Mg₂Ge₂C₂SeS (space group Fmm2)
functional: BLYP
remark: doubtful: it includes the strain energy of another functional's geometry
formation energy: -0.1 eV per atom

AlIn2GaAs4 (space group P-42m)
functional: DFT (LDA)
formation energy: -0.3 eV per atom

Ba3SiO5 (space group I4/mcm)
functional: MACE-MPA-0 (machine-learned potential)
formation energy: -3.0 eV per atom

BaSrHfSnO₆ (space group I4̄)
functional: DFT (PBEsol)
formation energy: -2.9 eV per atom

Mg₂GeSiN₄ (space group Pc)
functional: SevenNet-0 (machine-learned potential)
formation energy: -0.9 eV per atom

La2CoNi (space group R3m)
functional: PET-OMat-S (machine-learned potential)
formation energy: -0.2 eV per atom

LaYO3 (space group P3m1)
functional: DFT (PBEsol)
formation energy: -3.6 eV per atom

GeSb (space group Fm3̄m)
functional: PET-OMat-S (machine-learned potential)
formation energy: 0.1 eV per atom

Cd₂PCl (space group P3m1)
functional: DFT (PBEsol)
formation energy: -0.3 eV per atom

SnSSe (space group Cm), 2D sheet, 1 layer thick
functional: PBE+D3(BJ)
formation energy: -0.4 eV per atom

Ga₃PAsSb (space group P3m1)
functional: DFT (LDA)
remark: doubtful: it includes the strain energy of another functional's geometry
formation energy: -0.2 eV per atom

Cd₄ZnSe₅ (space group Cm)
functional: MS2
remark: doubtful: it includes the strain energy of another functional's geometry
formation energy: -0.6 eV per atom

NiCu2 (space group C2/m)
functional: SevenNet-l3i5 (machine-learned potential)
formation energy: 0.0 eV per atom

RbZrFeAs₂ (space group I4̄m2)
functional: DFT (PBEsol)
formation energy: -0.5 eV per atom

keatite (SiO₂) (space group P4₃2₁2)
functional: DFT (PBEsol)
formation energy: -2.9 eV per atom
measured: SiO2 (low-temperature quartz, P3121): formation enthalpy = -911.5 kJ/mol (298 K)

Fe₃CoIr₃In (space group Pmmm)
functional: DFT (PBEsol)
formation energy: 0.1 eV per atom

ScGaO₃ (space group R32)
functional: MACE-MPA-0 (machine-learned potential)
formation energy: -2.8 eV per atom

K4ZnAsP (space group R3m)
functional: PBEsol+D3(BJ)
formation energy: -0.4 eV per atom

InSbTe3 (space group R3m)
functional: PET-OMAD-S (machine-learned potential)
remark: doubtful: it includes the strain energy of another functional's geometry
formation energy: -0.2 eV per atom

PbSn₄ (space group I4̄m2)
functional: r2SCAN+SOC
remark: doubtful: it includes the strain energy of another functional's geometry
formation energy: 0.1 eV per atom

NaBa2O6Cl (space group Fm-3m)
functional: DFT (PBEsol)
formation energy: -1.4 eV per atom

TaSe2 (space group P63/mmc)
functional: PBE+D3(BJ)
formation energy: -0.8 eV per atom

HfZrCN (space group P4/mmm)
functional: DFT (PBEsol)
remark: doubtful: it includes the strain energy of another functional's geometry
formation energy: -1.5 eV per atom

TaVNb2O10 (space group Pm)
functional: DFT (PBEsol)
formation energy: -2.6 eV per atom

L12 AlCo₃
functional: optB88-vdW
formation energy: -0.2 eV per atom

Cs₂AgBiI₆ (space group Fm3̄m)
functional: rSCAN
remark: doubtful: it includes the strain energy of another functional's geometry
formation energy: -1.1 eV per atom

Sc₃In₂GaN₆ (space group C2/m)
functional: DFT (r2SCAN)
formation energy: -1.1 eV per atom

In₃P₂As (space group C222₁)
functional: PBE+D3(BJ)
formation energy: -0.2 eV per atom

In₂Ga₂AsN₃ (space group Fmm2)
functional: revPBE
remark: doubtful: it includes the strain energy of another functional's geometry
formation energy: 0.0 eV per atom

W₂HfMoSe₈ (space group P1)
functional: DFT (LDA)
remark: doubtful: it includes the strain energy of another functional's geometry
formation energy: -0.7 eV per atom

NaAlI₄ (space group Pnma)
functional: PET-OMat-S (machine-learned potential)
formation energy: -1.0 eV per atom

Be₂Co₄GaGe (space group R3̄m)
functional: PET-OMat-S (machine-learned potential)
formation energy: -0.3 eV per atom